First-principles data

TaW3 [Cmcm], dilute Cu impurity
functional: r²SCAN
copper heat of solution: 1.85 eV
solution enthalpy ΔH_sol of Cu at the solid solubility limit: 1.85 eV
Cu impurity relaxation volume Ω_rel: -3.9 Å^3

CsTa7Ru8Ge2As4Te2 [R-3m]
functional: r2SCAN+rVV10
formation energy per atom: -0.5 eV/atom

CsMg3PTe2 [P42/mmc]
functional: r²SCAN
formation energy per atom: -1.0 eV/atom

Sr2NCl [R-3m]
functional: r²SCAN
formation energy per atom: -1.7 eV/atom